First-principles data

r2SCAN gives the Pt 4f XPS peak of CuAu-type NiPt (reference: platinum, in space group 225) an electron binding energy with the Fermi level taken as zero of 71.49 eV, a core-level shift of 0.42 eV, an initial-state BE shift of 0.10 eV and a screening contribution to ΔE_B of 0.32 eV.
r2SCAN predicts that the Ti 2p XPS peak of B27 TiSi (reference: titanium, in space group 194) has an electron binding energy with the Fermi level taken as zero of 453.92 eV, a core-level shift of 0.12 eV, an initial-state BE shift of 0.01 eV and a screening contribution to ΔE_B of 0.10 eV.
r2SCAN gives the Si 2p core level of Heusler Ru2MnSi (space group Fm-3m) (reference: silicon, in space group 227) an electron binding energy with the Fermi level taken as zero of 99.66 eV, a core-level shift of 0.87 eV, an initial-state BE shift of 0.94 eV and a screening contribution to ΔE_B of -0.07 eV.
r2SCAN gives the N 1s XPS peak of Ta4CN3 (space group Pm-3m) (reference: TiN, in space group 225) an electron binding energy with the Fermi level taken as zero of 398.30 eV, a core-level shift of 1.13 eV, an initial-state BE shift of 1.16 eV and a screening contribution to ΔE_B of -0.03 eV.
r2SCAN gives the B 1s XPS peak of Pd2B (space group Pnnm) (reference: ZrB2, in space group 191) an electron binding energy with the Fermi level taken as zero of 188.20 eV, a core-level shift of 0.30 eV, an initial-state BE shift of 0.72 eV and a screening contribution to ΔE_B of -0.42 eV.
r2SCAN gives the Se 3d XPS peak of Ag2SnSe3 (space group Imm2) (reference: 2H-NbSe2, in space group 194) an electron binding energy with the Fermi level taken as zero of 54.09 eV, a core-level shift of 0.99 eV, an initial-state BE shift of 0.71 eV and a screening contribution to ΔE_B of 0.28 eV.
r2SCAN predicts that the Si 2p core level of Ni7PtSi8 (space group P-1) (reference: silicon, in space group 227) has an electron binding energy with the Fermi level taken as zero of 99.43 eV, a core-level shift of 0.64 eV, an initial-state BE shift of 1.02 eV and a screening contribution to ΔE_B of -0.38 eV.
r2SCAN gives the C 1s XPS peak of TiCr2AlC2 (space group P63/mmc) (reference: graphite, in space group 194) an electron binding energy with the Fermi level taken as zero of 281.94 eV, a core-level shift of -2.46 eV, an initial-state BE shift of -1.13 eV and a screening contribution to ΔE_B of -1.33 eV.
r2SCAN predicts that the Si 2p core level of Si3C (space group P-4m2) (reference: silicon, in space group 227) has an electron binding energy with the Fermi level taken as zero of 99.31 eV, a core-level shift of 0.52 eV, an initial-state BE shift of 0.47 eV and a screening contribution to ΔE_B of 0.04 eV.
r2SCAN predicts that the C 1s XPS peak of Ti3AlC (space group Pm-3m) (reference: graphite, in space group 194) has an electron binding energy with the Fermi level taken as zero of 281.96 eV, a core-level shift of -2.44 eV, an initial-state BE shift of -1.22 eV and a screening contribution to ΔE_B of -1.22 eV.
HSE06 predicts that the Mn 2p3/2 XPS peak of Mn3Al9Si (space group P63/mmc) has an electron binding energy with the Fermi level taken as zero of 637.34 eV.
r2SCAN gives the Ni 2p core level of Ni3Pt (space group I4/mmm) (reference: NiAl, in space group 221) an electron binding energy with the Fermi level taken as zero of 852.00 eV, a core-level shift of -0.80 eV, an initial-state BE shift of 0.06 eV and a screening contribution to ΔE_B of -0.86 eV.
r2SCAN gives the Sr 3d XPS peak of SrMgSn (space group Pnma) (reference: strontium, in space group 225) an electron binding energy with the Fermi level taken as zero of 133.85 eV, a core-level shift of -0.35 eV, an initial-state BE shift of -0.65 eV and a screening contribution to ΔE_B of 0.31 eV.
r2SCAN predicts that the Ge 3d core level of CuGe (space group P63/mmc) (reference: germanium, in space group 227) has an electron binding energy with the Fermi level taken as zero of 28.98 eV, a core-level shift of -0.38 eV, an initial-state BE shift of 0.09 eV and a screening contribution to ΔE_B of -0.47 eV.
r2SCAN predicts that the Cu 2p core level of LaPd4CuIn2 (space group R-3m) (reference: copper, in space group 225) has an electron binding energy with the Fermi level taken as zero of 932.31 eV, a core-level shift of -0.39 eV, an initial-state BE shift of -0.66 eV and a screening contribution to ΔE_B of 0.26 eV.
r2SCAN predicts that the Hf 4f XPS peak of B1 HfN (reference: hafnium, in space group 194) has an electron binding energy with the Fermi level taken as zero of 15.07 eV, a core-level shift of 0.87 eV, an initial-state BE shift of 0.80 eV and a screening contribution to ΔE_B of 0.07 eV.
r2SCAN predicts that the Mo 3d core level of MoSn2 (space group P6222) (reference: molybdenum, in space group 229) has an electron binding energy with the Fermi level taken as zero of 227.35 eV, a core-level shift of -0.55 eV, an initial-state BE shift of -0.36 eV and a screening contribution to ΔE_B of -0.19 eV.
r2SCAN predicts that the B 1s XPS peak of MoAlB MAB phase (space group Cmcm) (reference: ZrB2, in space group 191) has an electron binding energy with the Fermi level taken as zero of 188.65 eV, a core-level shift of 0.75 eV, an initial-state BE shift of 0.86 eV and a screening contribution to ΔE_B of -0.11 eV.
r2SCAN gives the Bi 4f XPS peak of Ba5In4Bi5 (space group P4nc) (reference: bismuth, in space group 166) an electron binding energy with the Fermi level taken as zero of 155.71 eV, a core-level shift of -1.29 eV, an initial-state BE shift of -1.05 eV and a screening contribution to ΔE_B of -0.25 eV.
r2SCAN predicts that the Ru 3d XPS peak of L12 NbRu3 (reference: ruthenium, in space group 194) has an electron binding energy with the Fermi level taken as zero of 279.36 eV, a core-level shift of -0.64 eV, an initial-state BE shift of -0.63 eV and a screening contribution to ΔE_B of 0.00 eV.
r2SCAN predicts that the Ge 3d core level of Y11Al2Ge8 (space group I4/mmm) (reference: germanium, in space group 227) has an electron binding energy with the Fermi level taken as zero of 28.24 eV, a core-level shift of -1.12 eV, an initial-state BE shift of -0.91 eV and a screening contribution to ΔE_B of -0.21 eV.
r2SCAN predicts that the Y 3d XPS peak of anti-CdCl2-type Y2C (reference: yttrium, in space group 194) has an electron binding energy with the Fermi level taken as zero of 155.53 eV, a core-level shift of -0.27 eV, an initial-state BE shift of -0.66 eV and a screening contribution to ΔE_B of 0.39 eV.
HSE06 gives the Si 2p3/2 core level of NiSi2 (space group Fm-3m) an electron binding energy with the Fermi level taken as zero of 100.19 eV.
r2SCAN gives the Ni 2p core level of Ni3Sn2 (space group Pnma) (reference: NiAl, in space group 221) an electron binding energy with the Fermi level taken as zero of 852.32 eV, a core-level shift of -0.48 eV, an initial-state BE shift of -0.33 eV and a screening contribution to ΔE_B of -0.15 eV.
r2SCAN predicts that the O 1s core level of VO2(B) (space group C2/m) (reference: IrO2, in space group 136) has an electron binding energy with the Fermi level taken as zero of 529.44 eV, a core-level shift of -0.56 eV, an initial-state BE shift of -0.80 eV and a screening contribution to ΔE_B of 0.24 eV.
r2SCAN predicts that the B 1s core level of RuB (space group P-6m2) (reference: ZrB2, in space group 191) has an electron binding energy with the Fermi level taken as zero of 187.78 eV, a core-level shift of -0.12 eV, an initial-state BE shift of 0.21 eV and a screening contribution to ΔE_B of -0.33 eV.
r2SCAN predicts that the Ga 2p XPS peak of Hf5Ga3 (space group P63/mcm) (reference: gallium, in space group 64) has an electron binding energy with the Fermi level taken as zero of 1115.31 eV, a core-level shift of -1.09 eV, an initial-state BE shift of -0.98 eV and a screening contribution to ΔE_B of -0.11 eV.
HSE06 predicts that the Au 4f7/2 core level of AuIn2 (space group Fm-3m) has an electron binding energy with the Fermi level taken as zero of 84.16 eV.
r2SCAN predicts that the Zr 3d core level of ZrTi3N4 (space group Pm-3m) (reference: zirconium, in space group 194) has an electron binding energy with the Fermi level taken as zero of 179.31 eV, a core-level shift of 0.51 eV, an initial-state BE shift of -0.02 eV and a screening contribution to ΔE_B of 0.53 eV.
r2SCAN predicts that the Y 3d XPS peak of rock-salt YP (reference: yttrium, in space group 194) has an electron binding energy with the Fermi level taken as zero of 156.11 eV, a core-level shift of 0.31 eV, an initial-state BE shift of -0.48 eV and a screening contribution to ΔE_B of 0.79 eV.
r2SCAN predicts that the Zr 3d XPS peak of MAX-phase Zr2InN (reference: zirconium, in space group 194) has an electron binding energy with the Fermi level taken as zero of 179.27 eV, a core-level shift of 0.47 eV, an initial-state BE shift of 0.38 eV and a screening contribution to ΔE_B of 0.10 eV.
r2SCAN gives the Au 4f XPS peak of NbAu2 (space group P6/mmm) (reference: gold, in space group 225) an electron binding energy with the Fermi level taken as zero of 84.88 eV, a core-level shift of 0.88 eV, an initial-state BE shift of 0.95 eV and a screening contribution to ΔE_B of -0.07 eV.